DFT results

Co2NiCuAl4 (Pmm2) was studied in PBEsol, where its DOS within ~0.4 eV of EF equals 0.429 states/eV per atom.